Computed values

We ran r2SCAN ΔSCF on r2SCAN+rVV10 geometries on a surface O atom (bonded to H and 2 Zn; donating an H bond to O; 0.1 Å above the adsorbate-free surface's top heavy atom) beside the adsorbed product of the step O-H* + Hf(NMe2)4 → O-Hf(NMe2)3* + HNMe2 on hydroxylated wurtzite ZnO(0001), with 5.6 bridging OH per nm² (coverage 0.92 per nm²) (remark: its lab check passed, but had no case like this; the slab has an unscreened polarization field; the product may have lower forms) and found that its final-state contribution to the O 1s core-level shift relative to the substrate peak is 0.80 eV.